DFT results

PBE+SOC run on Rb (elemental rubidium) (Im-3m, #229), -0.8% biaxial strain in the (001) plane finished: resistivity times mean free path, ρλ (in the basal plane) = 22.23 10⁻¹⁶ Ω m², resistivity times mean free path, ρλ (along c) = 22.38 10⁻¹⁶ Ω m², energy relative to the unstrained cell = 0.142 meV/atom, mean in-plane stress, positive in tension = -0.050 GPa
LDA+SOC run on AgCuAl (P3m1, #156) finished: density of states within about 0.2 eV of the Fermi level = 0.318 states/eV per atom, mean Fermi velocity = 8.967 10⁵ m/s